DFT results

LAK on r2SCAN geometries run on amorphous InGaZnO4 (cooled at 3 K/ps), O atom (bonded to 1 In, 1 Ga and 2 Zn; 3.50 Å from the defect) at an O vacancy holding one H (charge -1; as H on metal; the missing O was bonded to 1 In, 1 Ga and 1 Zn; nearest metals In at 1.7 Å, Ga at 1.8 Å, Zn at 2.1 Å, Zn at 2.8 Å and Ga at 3.1 Å) (remark: such values missed their lab check; a learned potential made the glass; metals trap two of the electrons, and in HSE06 such forms are almost never as stable as charge +1) finished: ¹⁷O quadrupole coupling constant (C_Q) = -1.46 MHz
TASK on r2SCAN geometries run on Ce-substituted beta-Ga2O3 (C2/m, Ga-site fraction 2.5%, dopant concentration 9.5×10²⁰ cm⁻³), periodic array of neutral dopants, site beside 6 O, at the undoped r2SCAN lattice, no spin-orbit coupling (remark: the same calculation in HSE06 missed its lab check; dopant states pin the Fermi level, so the carrier count is an estimate) finished: increase in the optical gap ΔE_g,opt (undoped host, rigid bands, equal electron density) = 0.447 eV, optical effective mass of the undoped host in the rigid-band approximation at the same electron concentration = 0.357 mₑ, unscreened plasma energy of the undoped host in the rigid-band approximation at the same electron concentration = 0.978 eV
ωB97X-D3(BJ) run on the product complex of the gas-phase abstraction InF3 + H → InF2 + HF, doublet finished: molar entropy at 298 K and 1 bar referenced to the isolated reactants = -77.6 J/(mol K), fluorine–hydrogen interatomic distance for the additional bond joining the reactants = 1.50 angstrom, Mayer bond index of the additional F–H bond joining the two reactants = 0.17, Σq_Hirshfeld (atoms of reactant 1) = -0.16 e, N_α − N_β on the first reactant fragment = 1.00
PBEsol on r2SCAN geometries run on Ni-Al compound NiAl [Pm-3m], 1/2[1-11](110) slip (remark: not checked against measurements) finished: unstable stacking energy, atoms relaxed only perpendicular to the fault plane = 889 mJ/m², generalised stacking fault energy at complete slip, with relaxation restricted to the normal direction = 779 mJ/m²
LDA on rescaled PBEsol geometries run on Ru [P63/mmc], [1-100]-oriented open step edge on the (0001) face, unreconstructed, one layer high (remark: the same calculation in r2SCAN+rVV10 missed its lab check) finished: isolated-step energy per unit length (extrapolated from terrace widths of 4.0 to 9.4 Å) = 271.4 meV/Å
r²SCAN run on Cu [Fm-3m], in tension along [100], other stresses relaxed finished: transverse strain ε_[010] under an applied tensile strain of 1% = -0.4 %, transverse strain ε_[010] under an applied tensile strain of 2.5% = -1.0 %, transverse strain ε_[010] under an applied tensile strain of 5% = -1.8 %, transverse strain ε_[010] under an applied tensile strain of 7.5% = -2.6 %
CCSD(T) with measured sublimation enthalpies and rev-vdW-DF2's formation energy of the solid run on reaction 8 Al(CH3CH(CH2)CH3)3(g) + Ta(CH3)3Cl2(g) → Al3Ta(s) + 3 Al(CH3CH(CH2)CH3)2(CH3)(g) + 2 Al(CH3CH(CH2)CH3)2Cl(g) + 14 CH3C(CH2)CH3(g) + 7 H2(g) finished: reaction enthalpy at 298 K = 5.97 eV
r2SCAN+rVV10 run on a free-standing (101) film of 8 cation layers cut from polar orthorhombic (Pca21) Hf0.5Zr0.5O2, polar axis c, Hf and Zr in alternate planes, with 3 × (O replaced by NH) on each face per 37 Å² cell (remark: not checked against measurements; it may have no barrier to the lower form; sensitive to the arrangement of H; only metastable) finished: ΔE_vac (P+ surface minus P− surface) = -1.83 eV, ionization energy shift with respect to the bare film (referenced to the bulk band edge, average of both faces) = -0.63 eV
r2SCAN on HSE06 geometries run on wurtzite GaN, Mg_Ga-V_N pair, charge +1, spin 1/2, about Cs symmetry, nucleus: Ga with 4 N at 1.93 to 1.98 Å, 3.06 Å from the atom with the most spin, mean of 2 alike, the higher in isotropic coupling's size of 2 such (remark: this charge is never the stable one) finished: nuclear quadrupole coupling constant (NQCC) of gallium-69 = 11.7 MHz, spin-up minus spin-down electron count in the atom's Voronoi cell = 0.004 electrons
r2SCAN+rVV10 run on otherwise H-covered Ge(001)-2×1, reaction SiHCl3(g) → SiHCl2* + Cl* (dissociative adsorption) at the two atoms of one dimer (bare Ge and bare Ge), 2.56 nm² cell finished: d(Si-Ge) of the new bond, product = 2.37 angstrom, d(Cl-Ge) of the new bond, product = 2.19 angstrom
DFT-LDA run on Al-doped rutile TiO2 with 2 Al replacing Ti and 1 O vacancy per 8 formula units, lowest arrangement found, (110) film clamped to the lattice of MoO2, space group P1, the ideal rutile cell's axes a ≤ b (remark: not checked against measurements) finished: unit cell parameter a = 4.681 angstrom, lattice constant b = 4.690 angstrom, c lattice parameter = 2.758 angstrom, volume per f.u. = 30.27 Å^3, maximum lattice angle deviation from 90° = 1.4 °
scalar-relativistic r2SCAN run on isolated neutral Zr–Zr atom pair, lowest electronic state found, classical scattering by the repulsive part of the potential, Zr striking Zr at rest, by laboratory energy (remark: not checked against measurements) finished: S_n(E = 200 eV) = 474 eV Å², S_n(E = 600 eV) = 921 eV Å², S_n(E = 2000 eV) = 1680 eV Å², S_n(E = 6000 eV) = 2600 eV Å²
GGA-PBEsol run on perovskite-type CdTiO3, stress-free, space group Pna21, pseudocubic axes a ≤ b ≤ c (remark: the same calculation in r2SCAN+rVV10 missed its lab check; the cell is polar, so this may be a frozen ferroelectric's response) finished: polar soft-mode frequency ω_SM along a = 83 cm^-1, frequency of the soft mode polarized along b = 83 cm^-1, soft phonon frequency for polarization along c = 102 cm^-1, soft-mode dielectric strength normalised to the sum over all polar phonons (E ∥ a) = 0.14, fraction of the b-axis ionic permittivity due to the soft mode = 0.14, relative contribution of the soft mode to the lattice dielectric constant along c = 0.25
binary-encounter-Bethe (BEB) theory on Hartree-Fock orbitals with an ωB97M-V threshold run on gaseous TaF5(CO), name: carbonylpentafluorotantalum (remark: not checked against measurements; its ionization threshold is unsure; Hartree-Fock's electronic state may differ from DFT's) finished: total electron-impact ionization cross section at 15 eV = 0.0366 Å², total electron-impact ionization cross section at 20 eV = 0.645 Å², total electron-impact ionization cross section at 30 eV = 3.75 Å², total electron-impact ionization cross section at 50 eV = 7.37 Å², total electron-impact ionization cross section at 70 eV = 9.07 Å², total electron-impact ionization cross section at 100 eV = 10.0 Å²
r2SCAN+rVV10 run on Lu-doped rutile TiO2 with 2 Lu replacing Ti and 1 O vacancy per 8 formula units, lowest arrangement found, stress-free, space group Imm2 (remark: not checked against measurements) finished: effective coordination number (ECN) of lutetium = 6, maximum displacement of lutetium atoms from their ideal sites = 0.12 angstrom, maximum displacement of oxygen atoms from their ideal sites = 0.21 angstrom
PBEsol on r2SCAN geometries run on molybdenum silicide (MoSi2) [I4/mmm], substitutional As on the Si site at a stacking fault on the (110) plane, with a shift of 1/4[1-11] (remark: not checked against measurements) finished: ΔE_seg (site adjacent to the fault plane, nearest position, negative = segregation favored) = 0.239 eV, segregation energy at the lowest-energy site near the fault (negative = bound) = 0.041 eV